First-principles data

Compound; Symmetry; Case; Theory; Remark; Result
antifluorite Mg2Ge; Fm-3m; Lu substituting for Mg, 1 in 32; PBEsol; -; substitutional energy -0.3 eV
Ti2CF2 MXene; -; -; LDA; -; N(E) within ~0.4 eV of EF 0.328 states/eV per atom
C5 O1 Zr6; #12; -; r2SCAN; -; ΔHf -1.4 eV per atom
Ge2 Hf1 Rh3; #194; niobium atom occupying a hafnium lattice site, 1/6 substitution; PBEsol; -; substitutional energy 1.4 eV
Al1 Cu1 Pd1 Zn1(110) surface; #99; 6.4 Å slab; PBEsol; doubtful; N(E) within ~0.2 eV of EF 0.396 states/eV per atom
Sc6Au5Ga; Cmmm; -; HSE06; doubtful: it includes the strain energy of another functional's geometry; ΔHf -0.8 eV per atom
ordered LaHf0.5Zr0.5Pt(001) surface; #72; 7.0 Å slab; PET-MAD-S 1.6 (machine-learned potential); -; surface energy 1.4 J/m²
CoPdNi; C2/m; (001) surface, 10.1 Å film; HSE06; -; "N(E) within ~0.2 eV of EF 0.208 states/eV per atom; spin polarization near the Fermi level 6.61 %; highest spin magnetic moment among all atomic sites 2.281 μB"
Au2InSn; R3m; -; PBEsol; -; volume per atom 22 Å³/atom
As4 Ba2 In2 Sr1(010) surface; #12; 4.3 Å slab; HSE06; -; calculated energy gap 0.4 eV
Co8 Cu1; #139; neutral missing cobalt atom (next to 10 Co and 2 Cu), supercell size: 27 atoms; r2SCAN; -; "average outward displacement of the defect's nearest neighbors -0.015 Å; largest displacement magnitude among host-lattice atoms 0.066 Å"
Cs2PdH4; I4/mmm; -; PBEsol; -; bulk modulus B 13 GPa
Cu4 Si2 Y3; #12; -; HSE06; -; N(E) within ~0.2 eV of EF 0.302 states/eV per atom
Al1 Ba2 In4 Mg3; #21; -; PBEsol; -; N(E) within ~0.4 eV of EF 0.449 states/eV per atom
Ba1 La3(110) surface; #123; 10.5 Å slab; HISS; -; calculated energy gap 0.0 eV
Pb3SSe2; P21/m; -; HSE06; -; ΔHf -0.6 eV per atom